RPBE run on a single Ru adatom on Co(0001) with Mo in a quarter of its top layer (remark: functionals disagree on its spin; the added element's arrangement is assumed) finished: d_min(adatom–Co) at the saddle point of the lowest-energy hopping path = 2.31 Å, Δz from the clean surface's topmost atom, at the saddle point of the hop with the lowest activation energy = 1.75 Å, q_Bader at the saddle point of the easiest hop = -0.19 e, Hirshfeld spin moment (absolute value) of the diffusing adatom at the top of the lowest hopping barrier = 1.61 μB